{"formula": "V8NiPd", "sg": "Cmmm", "xc": "r2SCAN+rVV10", "calculated band gap [eV]": 0.00}
{"formula": "LaAl2LuO6", "sg": "P3m1", "xc": "r2SCAN+D3(BJ)", "calculated band gap [eV]": 3.15}
{"formula": "La2LuAlO6", "sg": "P21/c", "case": "on the lattice of La2LuScO6", "xc": "r2SCAN", "calculated band gap [eV]": 4.70}
{"formula": "TiMnCoSn", "sg": "F-43m", "case": "+1.5% biaxial strain in the (001) plane", "xc": "HSE06", "calculated band gap [eV]": 0.89}
{"formula": "RbIBr2", "sg": "R-3m", "xc": "r2SCAN", "calculated band gap [eV]": 2.24}
{"formula": "W7Ru", "sg": "C2/m", "xc": "HSE06", "calculated band gap [eV]": 0.00}
{"formula": "K2HgSe", "sg": "Fm-3m", "xc": "WC", "calculated band gap [eV]": 1.74}
{"formula": "MgCdInBi", "sg": "Pmmm", "case": "-2.4% uniaxial deformation along [001]", "xc": "vdW-DF-C09", "calculated band gap [eV]": 0.00}
{"formula": "Cs4Cu3Ag", "sg": "Pmm2", "xc": "r2SCAN", "calculated band gap [eV]": 0.00}
{"formula": "NaAgAl2S2Te2", "sg": "C2", "xc": "r2SCAN+D3(BJ)-ATM", "calculated band gap [eV]": 2.33}
{"formula": "TiSiC2", "sg": "P3m1", "xc": "PBEsol", "calculated band gap [eV]": 1.02}
{"formula": "MnCo2Ga3", "sg": "P4/mmm", "case": "under biaxial strain of -3.6% in the (110) plane", "xc": "PBEsol+DMFT", "calculated band gap [eV]": 0.00}
{"formula": "TaWRu4Ag2", "sg": "C2/m", "case": "constrained to the TaWRu4Ir2 lattice", "xc": "HSE06", "calculated band gap [eV]": 0.00}
{"formula": "γ′-Ni3Al", "sg": "Pm-3m", "case": "+1.6% biaxial strain in the (001) plane, other dimensions held", "xc": "HSE06", "calculated band gap [eV]": 0.00, "experiment": "unstrained Ni3Al (Cu3Au type, Pm-3m): band gap = 0 eV (a metal, no gap)"}
{"formula": "InAlPAs", "sg": "R3m", "xc": "HSE06", "calculated band gap [eV]": 1.98}
{"formula": "Zr2PdSb3", "sg": "P-4m2", "case": "under biaxial strain of +1.5% in the (001) plane", "xc": "HSE06", "calculated band gap [eV]": 0.00}